First-principles data

We ran PBEsol on Ca2NiAuN (P4/mmm) and found that its minimum optical phonon frequency ω_min at the Γ point (imaginary modes negative) is 47.04 1/cm, its 300 K lattice-scattering resistivity in the basal plane is 30.62 μΩ cm, its ρc (phonon-limited, 300 K) is 8.080 μΩ cm, its λe-ph is 0.177 and its mean free path le of conduction electrons at room temperature is 14.18 nm.